Simulation summary

We ran r2SCAN meta-GGA on MnNbO4 (P-1, No. 2) and found that its bulk elastic modulus is 163 GPa.

We ran HSE06 hybrid DFT on AgCu8B8C31N32 (Cm, No. 8) and found that its theoretical band-gap energy is 1.28 eV.